{"formula": "reaction Al(CH3CH(CH2)CH3)(N(CH3)2)* → Al(CH3CH(CH2)CH3)* + N(CH3)2* on Al-terminated D023-ZrAl3(110)", "xc": "optB88-vdW//rev-vdW-DF2", "remark": "the same calculation in rev-vdW-DF2 missed its lab check", "reaction barrier measured from the adsorbed reactant [eV]": 0.74}
{"formula": "solid Cd(C8H18O4)(hfac)2 (C8H18O4 has SMILES COCCOCCOCCOC)", "case": "molecular crystal, Pna2₁ (No. 33), 4 formula units per cell", "xc": "PBE0-D4//rev-vdW-DF2", "remark": "the same calculation in rev-vdW-DF2 missed its lab check on differences between like compounds", "static sublimation energy without vibrational contributions [kJ mol⁻¹]": 112.9, "enthalpy of sublimation at 298 K [kJ mol⁻¹]": 107.3, "DFT-D4 dispersion term in the electronic sublimation energy [kJ mol⁻¹]": 115.7}
{"formula": "(101) surface of α-cristobalite SiO₂ with 4.9 Q³ silanols/nm²", "case": "band of the C-C stretch of CH3 bonded to C (mixed with the N-C stretch of CH3 bonded to N; the higher in wavenumber of 2 such; 3 modes per cell) at the reacting site after the step O-H* + Hf(NEtMe)4 → O-Hf(NEtMe)3* + HNEtMe, in-plane cell area of 1.6 nm²", "xc": "r²SCAN+rVV10", "remark": "such values missed their lab check in r2SCAN+rVV10; the product may have lower forms", "intensity-weighted harmonic frequency ΣI_iω_i/ΣI_i [cm⁻¹]": 1052}
{"formula": "3C-gallium(III) phosphide", "case": "Te-H pair (Te_P–Hᵢ), charge +1, spin 1/2, about Cs symmetry, nucleus: Ga with 4 P at 2.36 to 2.62 Å, with the most spin", "xc": "r²SCAN on HSE06 geometries", "remark": "this charge is never the stable one; the isotropic part lacks core polarization; in a test radical the isotropic part was over 25% off the all-electron value", "gallium-69 contact hyperfine constant [MHz]": 1158, "⁶⁹Ga anisotropic hyperfine parameter b (A∥ = a + 2b) [MHz]": 65.0}
{"formula": "CH₃CH(CH₃)OH on MeCp-covered Rh(111) (MeCp coverage 1.9 nm⁻²)", "case": "in-plane cell area 1.57 nm²", "xc": "rev-vdW-DF2", "net Bader charge of the adsorbate [e]": -0.01, "ΔΦ_ads [eV]": -0.18, "highest unscaled harmonic adsorbate frequency ω_max [cm⁻¹]": 3342}
{"formula": "hydroxylated monoclinic ZrO₂(-111) (bridging OH density 4.5 nm⁻²)", "case": "band of the bend of OH bonded to Hf and Zr (mixed with the Hf-O stretch of OH bonded to Hf and Zr; the lower in wavenumber of 2 such; one mode per cell) at the reacting site after the step O-H* + HfCl4 → O-HfCl3* + HCl, in-plane cell area of 1.3 nm²", "xc": "rev-vdW-DF2", "remark": "such values missed their lab check in r2SCAN+rVV10; the product may have lower forms", "ν̃_harm [cm⁻¹]": 473}
{"formula": "a Ta vacancy in a stack of amorphous SiO2 between TaN(001) electrodes with 4.0 more O per nm²", "case": "in the electrode's outer plane at interface 1, at a site bonded to 5 N + 1 O, 8.0×10¹³ per cm²", "xc": "PBEsol", "remark": "one site in one model; includes another atom's leaving its site; only its sign was checked against measurements", "electron barrier shift (positive for an increase in effective work function) [eV]": -0.06}
{"formula": "clean molybdenum (110) surface", "case": "ordered monolayer of the phosphonic acid C6H2F5O3P (R-PO(OH)2 → RPO3H* + ½ H2, R = pentafluorophenyl), 2.86 × 10¹⁴ molecules/cm², 1 per cell", "xc": "rev-vdW-DF2", "remark": "not checked against measurements", "energy of reaction per attached molecule starting from the unfunctionalised substrate and the gas (negative if downhill) [eV]": -2.95, "area-normalised energy of reaction between the uncoated substrate and the vapour (negative when exothermic) [eV/nm²]": -8.4, "work function of the unfunctionalized surface [eV]": 4.83}
{"formula": "ordered Hf₀.₅Zr₀.₅O₂", "sg": "Pc", "case": "Co substituting for Hf (CoHf), polar orthorhombic phase, Hf and Zr in alternate (001) planes, charge +1, spin 1, about C1 symmetry, nucleus: O with 1 Co at 1.94 Å, 1 Hf at 2.07 Å and 1 Zr at 2.20 Å, 1.94 Å from the atom with the most spin", "xc": "DD-PBE0 on HSE06 geometries", "remark": "a lower, rearranged state exists; the ground state is unsure", "a_iso(¹⁷O) [MHz]": -7.99, "electron–nuclear dipolar coupling constant T for ¹⁷O (A∥ = A_iso + 2T) [MHz]": -8.00, "quadrupolar coupling constant χ of oxygen-17 [MHz]": -6.41, "site spin magnetisation (Voronoi-cell integration) [electrons]": 0.040}
{"formula": "wurtzite aluminium nitride", "case": "Ti-H pair (Ti_Al–Hᵢ), spin state with total moment 1 μB for defect charge +1 and 0 μB for defect charge 0, metastable form of the defect at charge 0", "xc": "r²SCAN + one-dimensional multiphonon theory with HSE06 coupling", "remark": "one charge is never the lowest (negative U); a lower electronic state was found; such values missed their lab check badly, and real capture can be far faster", "σn(T = 300 K) for direct multiphonon capture of an electron at a defect of charge +1 [cm²]": 5.1e-14}
{"formula": "initially clean InP(110) after adsorption of 2.7 I atoms per nm²", "case": "removal of one surface atom as InI(g), surface area of 1.47 nm² per cell", "xc": "r²SCAN+rVV10", "remark": "not checked against measurements; a rebuilt layer, which a real surface needn't reach; an upper bound", "E_removal (easiest site found, any ligands from the surface) [eV]": 2.72}
{"formula": "monoclinic hafnium dioxide", "sg": "P2₁/c", "case": "Nb-Zr pair (NbHf–ZrHf), charge 0, spin 1/2, about C1 symmetry, nucleus: Hf with 7 O at 2.04 to 2.26 Å, 3.29 Å from the atom with the most spin", "xc": "HSE06", "site spin magnetisation (Voronoi-cell integration) [electrons]": 0.001}
{"formula": "CH₂CCHC on O-precovered Ir(111) (3.9 O/nm²)", "case": "in-plane cell area 1.03 nm²", "xc": "r²SCAN+rVV10//rev-vdW-DF2", "remark": "the same calculation in rev-vdW-DF2 missed its lab check on clean surfaces", "shift in adsorption energy vs. the clean surface (positive if weaker) [eV]": 0.36}
{"formula": "bixbyite In2O3", "sg": "Ia-3", "case": "C on O's site next to interstitial H, charge 0, spin 1/2, about C1 symmetry, nucleus: In with 5 O at 2.14 to 2.22 Å and 1 C at 2.40 Å, 2.4 Å from the atom with the most spin", "xc": "HSE06", "remark": "this charge is never the stable one; the isotropic part lacks core polarization", "A(¹¹⁵In) principal value (smallest in magnitude) [MHz]": -14.4, "¹¹⁵In A-tensor principal component (middle in magnitude) [MHz]": -40.2, "largest-magnitude principal value of the ¹¹⁵In hyperfine tensor [MHz]": -42.0}
{"formula": "OH-functionalized Si(111) surface with one group bonded to each top-layer Si", "case": "band of the Si-O stretch of O bonded to Hf and Si (mixed with the bend of OH bonded to Si; one mode per cell) at the reacting site after the step O-H* + HfCl4 → O-HfCl3* + HCl, in-plane cell area of 1.2 nm²", "xc": "PBEsol", "remark": "not checked against measurements; an idealized termination; the product may have lower forms", "IR intensity per cell with the field normal to the surface [km/mol]": 170}
{"formula": "H/Ru(0001) (1 ML, fcc hollow)", "case": "N atom (in a molecule with no bond to the surface; bonded to H, C and N) of intact adsorbed benzotriazole, coverage 0.99 × 10¹⁴ cm⁻²", "xc": "PBEsol ΔSCF on r²SCAN+rVV10 geometries", "remark": "its lab check passed, but had no case like this; a charge-transfer final state, so the main line may lie higher", "N 1s binding energy (referenced to the Fermi level, calibrated to one measured line) [eV]": 400.67}
{"formula": "OH-terminated α-Al₂O₃(0001) with 15.3 bridging OH nm⁻²", "case": "band of the antisymmetric C-H stretch of CH3 bonded to Si (the lower in wavenumber of 2 such; 2 modes per cell) at the reacting site after the step O-H* + O-SiMe2(NMe2)* → (O)2SiMe2* + HNMe2 (earlier: SiMe2(NMe2)2 binds at O-H and loses NMe2 as HNMe2), in-plane cell area of 1.4 nm²", "xc": "r²SCAN+rVV10", "remark": "such values missed their lab check in r2SCAN+rVV10; the product may have lower forms", "intensity-weighted harmonic frequency ΣI_iω_i/ΣI_i [cm⁻¹]": 3073, "fundamental frequency in the Morse oscillator model [cm⁻¹]": 2946, "harmonic wavenumber ν̃ of the deuterated analogue (D instead of H) [cm⁻¹]": 2272}
{"formula": "beta-carborundum", "case": "Cr substituting for C (CrC), q = +2, 2 unpaired spins, Cr relaxed into an interstitial-vacancy-like geometry", "xc": "PBEsol", "remark": "from a small supercell, whose images affect the defect strongly; the force constants are rough; sensitive to a small gap between the defect's levels", "Cr–Si stretching force constant for the 7th nearest Si among the neighbors of Cr and of its initial site [eV/Å²]": -0.9}
{"formula": "niobium disilicide (NbSi₂)", "sg": "P6₂22", "case": "Mg substituting for Nb (MgNb)", "xc": "optB86b-vdW on r²SCAN geometries", "remark": "not checked against measurements", "solution energy of Mg relative to bulk Mg and bulk Nb [eV]": 2.72}
{"formula": "amorphous InGaO_x (In/Ga = 1/1)", "case": "Ga atom (bonded to 5 O at 1.89 to 2.00 Å), melt-quench model no. 7, without defects", "xc": "LAK on r²SCAN geometries", "remark": "such values missed their lab check; a learned potential made the glass", "nuclear quadrupole coupling constant C_Q of ⁷¹Ga [MHz]": -21.7}
{"formula": "β-gallia", "sg": "C2/m", "case": "Fe-Si pair (FeGa–SiGa), most stable geometry for each charge state", "xc": "r2SCAN", "remark": "the pair may not be bound; the supercell may bias an open shell's anisotropy; not checked against measurements", "P_min (q = +2, EF at VBM), lowest principal value of the elastic dipole tensor Pij (P > 0 for expansion) [eV]": -8.1, "intermediate principal double-force moment of the defect (elastic dipole, positive = expansive), charge +2, Fermi level at the top of the valence band [eV]": -7.2, "elastic dipole tensor, max. principal value (q = +2, EF at VBM, > 0 for expansion) [eV]": -2.2}
{"formula": "bare MgO(100) slab", "case": "one impact of a neutral 50 eV Ar atom, incident along the normal, aimed at a point 0.1 Å from the middle of the widest gap between the top atoms, on a line that passes 1.40 Å from O at the top and 1.45 Å from Mg at the top, slab at 0 K", "xc": "PBEsol molecular dynamics", "remark": "not checked against measurements; one trajectory, not a mean", "relaxed depth of the retained Ar under the host's uppermost atom, negative when above [Å]": 3.0, "distance from the Ar that stays to the nearest Mg atom (after relaxing) [Å]": 2.23, "number of the slab's bonds left broken between the atoms that remain, after relaxing": 4, "post-relaxation number of new bonds between the remaining slab atoms": 0.00}
{"formula": "a-In–Ga–Zn–O with cation ratio In:Ga:Zn = 3:1:1", "case": "In atom (with a share of the trapped electrons; neighbours O at 2.09, 2.10 and 2.11 Å; nearest metal In at 2.74 Å; 1.82 Å from the defect) at an O vacancy (charge 0; the missing O was bonded to 3 In and 1 Zn; nearest metals In at 1.8 Å, In at 2.1 Å, Zn at 2.4 Å, In at 2.4 Å and Ga at 2.9 Å)", "xc": "LAK on r²SCAN geometries", "remark": "such values missed their lab check, which had only other elements; a learned potential made the glass", "C_Q (e²qQ/h) of ¹¹⁵In [MHz]": -216, "electric field gradient asymmetry parameter": 0.54}
{"formula": "β-Si₃N₄(0001) surface terminated with 6.0 NH₂ and 6.0 NH per nm²", "case": "band of the Si-N stretch of NH2 bonded to Hf and Si (4 modes per cell) at the reacting site after the step N-HfCl3* + NH3 → N-HfCl2(NH2)* + HCl (earlier: HfCl4 binds at N-H and loses Cl as HCl), in-plane cell area of 1.5 nm²", "xc": "r²SCAN+rVV10", "remark": "such values missed their lab check in r2SCAN+rVV10; the product may have lower forms; less sure, as it couples to atoms that were held", "intensity-weighted harmonic frequency ΣI_iω_i/ΣI_i [cm⁻¹]": 800, "harmonic wavenumber ν̃ of the deuterated analogue (D instead of H) [cm⁻¹]": 770}
{"formula": "CH₃F adsorbed on the Hf/N-terminated HfN(100) surface", "xc": "rev-vdW-DF2", "remark": "this method missed its lab check on binding energies", "G_ads (harmonic), 10 Pa, 200 °C [eV]": 0.60, "G_ads (harmonic), 10 Pa, 300 °C [eV]": 0.81, "G_ads (harmonic), 10 Pa, 400 °C [eV]": 1.02}
{"formula": "F adatom on the Al-terminated RuAl(100) surface", "case": "4 F* per cell, areal density 5.6 nm⁻², weakest-binding F at its minimum-energy site, other F* staying adsorbed", "xc": "rev-vdW-DF2", "remark": "has an imaginary mode, so a lower structure may lie near", "height of the fluorine atom over the uppermost atoms of the pristine surface [Å]": 1.88, "distance from the fluorine atom to its nearest aluminum neighbor [Å]": 1.70, "distance between F and its nearest F neighbour in the adsorbed layer [Å]": 4.23, "AIM atomic charge q_F [e]": -0.86}
{"formula": "hafnium monocarbide (HfC)", "sg": "Fm-3m", "case": "Ta substituting for Hf (TaHf)", "xc": "PBEsol on r²SCAN geometries", "remark": "not checked against measurements", "solution energy of Ta relative to bulk Ta and bulk Hf [eV]": 0.26}
{"formula": "Ag", "sg": "Fm-3m", "case": "Cd on Ag's site at the coherent twin boundary on (111)", "xc": "r²SCAN (VASP)", "remark": "this method missed its lab check", "change in fault energy per 1% of sites, estimated for a dilute random solid solution [mJ/m²]": -0.5}
{"formula": "Ga7AlAs8", "sg": "F-43m", "case": "interstitial C, an ordered alloy", "xc": "DD-RSH-CAM", "remark": "a lower state may be missing; spin-orbit coupling matters here, and is left out; a charge may not be stable; this method missed its lab check", "(2−/−) CTL above the VBM [eV]": 1.61, "(2−/−) CTL below the CBM [eV]": 0.10}
{"formula": "gallium(III) nitride (GaN)", "sg": "P6₃mc", "case": "brittle cleavage on a (10-10) plane containing an interstitial hydrogen layer, wurtzite phase, H areal density 6.04 nm⁻², i.e. 1 per in-plane primitive cell, no net charge, cleavage between atomic layers separated by 1.84 Å, mixed Ga/N termination on each side", "xc": "HSE06 on r²SCAN geometries", "remark": "not checked against measurements; the guests shear the closed cell, which makes the changes in the works too low", "segregation energy per H atom from the bulk to the relaxed fracture surface (negative for an embrittler) [eV]": -3.04, "relative change in relaxed W_sep vs. the pure crystal [%]": -82.1, "relaxed cleavage energy (sum over both faces) [J/m²]": 0.643}
{"formula": "Zr(N(CH3)2)3Cp adsorbed on Si-terminated ZrSi2(021) (axes c < a < b)", "xc": "detailed balance with unit sticking on r²SCAN+rVV10//rev-vdW-DF2", "remark": "the same calculation in rev-vdW-DF2 missed its lab check on binding energies", "lg(k_des/s⁻¹) at T = 200 °C": 5.5, "lg(k_des/s⁻¹) at T = 300 °C": 8.1, "lg(k_des/s⁻¹) at T = 400 °C": 9.9}
{"formula": "shorted capacitor of polar (Pca21) ZrO2 (001) on Ti-ended TiN(111) and under Mo(110)", "case": "8 cation planes thick, rock-salt TiN and bcc Mo strained to fit the film, abrupt single-domain model, polarization counted from cubic fluorite", "xc": "RPBE on r²SCAN+rVV10 geometries", "remark": "not checked against measurements; a band edge is near the Fermi level in r2SCAN+rVV10, so carriers may spill into the film; electrons in the film probably pin an interface's barrier; such voltages were far off in lab checks, mostly with the wrong sign", "built-in potential difference at zero D field (electron SBH, top minus bottom) [V]": 0.83}